Q: What does ωB97X-D3(BJ) give for gaseous PtBr(CO)⁻ (singlet, anion of: bromo(carbonyl)platinum)?
A: The R_Pt–Br is 2.440 Å, the R_Pt–C is 1.789 Å and the angle subtended at Pt by Br and C is 180 deg.

Q: What does PBE0-D3(BJ) give for gaseous PtBr2 (remark: spin-orbit coupling is treated only roughly)?
A: The d_Pt-Br (central atom-ligand bond) is 2.276 Å, the IAO partial charge of the central Pt atom is 0.45 e and the Bader charge of the central Pt atom is 0.41 e.